Zn$_{0.75}$Ni$_{0.25}$O (space group P6$_{3}$mc), randomly mixed alloy / DFT-HSE06 / calculated energy gap: 2.00 eV
palladium diselenide (space group R$\bar{3}$m) / DFT-HSE06 / calculated energy band gap of an isolated layer: 1.08 eV
C40 tantalum digermanide(0001) slab, TaGe$_{2}$ termination above TaGe$_{2}$ / DFT-r2SCAN / average surface stress (f$_{xx}$ + f$_{yy}$)/2 (positive in tension): 3.2 N/m
high-temperature yttrium tetrahydroborate, Ge atom occupying a B lattice site (Ge$_\text{B}$) / DD-RSH-CAM (remark: further charges may be stable) / (1+/1−) transition level above the valence band: 6.30 eV / (1+/1−) transition level below the conduction band: 1.87 eV